{"compound": "gas-phase dissociation triazole → C2H2N3 (SMILES C1=NC=N[N]1) + H", "system": "parent molecule: 1,2,4-triazole", "method": "B2GP-PLYP-D3(BJ)//ωB97X-D3(BJ)", "remark": "not checked against measurements", "bond dissociation energy (BDE) at 0 K [eV]": 4.65}
{"compound": "Cl atom loss from gaseous TiCl(NH2) to form Ti(NH2)", "method": "B2GP-PLYP-D3(BJ)//ωB97X-D3(BJ)", "remark": "not checked against measurements", "bond dissociation energy (BDE) at 0 K [eV]": 5.10}
{"compound": "gas-phase dissociation SiEt(OMe) → Si(OMe) + C2H5", "method": "r2SCAN-D4//ωB97X-D3(BJ)", "remark": "not checked against measurements", "bond dissociation energy (BDE) at 0 K [eV]": 2.69}
{"compound": "the gas-phase dissociation ZnHEt → ZnH + C2H5", "method": "B2GP-PLYP-D3(BJ)//ωB97X-D3(BJ)", "remark": "not checked against measurements", "bond dissociation energy (BDE) at 0 K [eV]": 2.81}
{"compound": "gas-phase dissociation ZnMe(NHtBu) → Zn(NHtBu) + CH3", "method": "B2GP-PLYP-D3(BJ)//ωB97X-D3(BJ)", "remark": "not checked against measurements", "bond dissociation energy (BDE) at 0 K [eV]": 3.17}
{"compound": "the gas-phase dissociation IrCp(CO)(CNMe) → IrCp(CNMe) + CO", "system": "CNMe: methyl isocyanide", "method": "B2GP-PLYP-D3(BJ)//ωB97X-D3(BJ)", "remark": "not checked against measurements; a ground state's spin is unsure", "bond dissociation energy (BDE) at 0 K [eV]": 3.29}
{"compound": "gas-phase dissociation RhCp(CO)(NCMe) → RhCp(NCMe) + CO", "system": "NCMe: acetonitrile", "method": "PBE0-D3(BJ)//ωB97X-D3(BJ)", "remark": "not checked against measurements", "bond dissociation energy (BDE) at 0 K [eV]": 2.27}
{"compound": "the gas-phase dissociation [AlBr3]2 → AlBr3 + AlBr3", "method": "r2SCAN-D4//ωB97X-D3(BJ)", "remark": "not checked against measurements", "bond dissociation energy (BDE) at 0 K [eV]": 1.21}
{"compound": "gas-phase dissociation Bi(NMe2) → Bi + NMe2", "method": "r2SCAN-D4//ωB97X-D3(BJ)", "remark": "not checked against measurements; a ground state's spin is unsure", "bond dissociation energy (BDE) at 0 K [eV]": 1.44}
{"compound": "gas-phase fragmentation of SiH2=NH into SiH2N and atomic hydrogen", "system": "parent molecule: silanimine", "method": "B2GP-PLYP-D3(BJ)//ωB97X-D3(BJ)", "remark": "not checked against measurements", "bond dissociation energy (BDE) at 0 K [eV]": 4.65}
{"compound": "reaction MoBr(g) → Mo(g) + Br(g)", "method": "r2SCAN-D4//ωB97X-D3(BJ)", "remark": "not checked against measurements; includes a large, rough spin-orbit shift", "bond dissociation energy (BDE) at 0 K [eV]": 3.21}
{"compound": "gas-phase dissociation 4-MeC6H4NH2 → C6H6N (SMILES Nc1cc[c]cc1) + CH3", "system": "parent molecule: 4-methylaniline", "method": "ωB97M-V//ωB97X-D3(BJ)", "remark": "not checked against measurements", "bond dissociation energy (BDE) at 0 K [eV]": 4.48}
{"compound": "gas-phase dissociation LaCl2(NHMe) → LaCl2 + NHMe", "method": "r2SCAN-D4//ωB97X-D3(BJ)", "remark": "not checked against measurements", "bond dissociation energy (BDE) at 0 K [eV]": 3.69}
{"compound": "the gas-phase dissociation ZrCl(OMe) → Zr(OMe) + Cl", "method": "CCSD(T)//ωB97X-D3(BJ)", "remark": "not checked against measurements; a ground state's spin is unsure", "bond dissociation energy (BDE) at 0 K [eV]": 4.99}
{"compound": "gas-phase dissociation SiMe3(NEtMe) → SiMe2(NEtMe) + CH3", "method": "ωB97M-V//ωB97X-D3(BJ)", "remark": "not checked against measurements", "bond dissociation energy (BDE) at 0 K [eV]": 3.94}
{"compound": "I atom loss from gaseous TiI2 to form TiI", "method": "PBE0-D3(BJ)//ωB97X-D3(BJ)", "remark": "not checked against measurements", "bond dissociation energy (BDE) at 0 K [eV]": 3.58}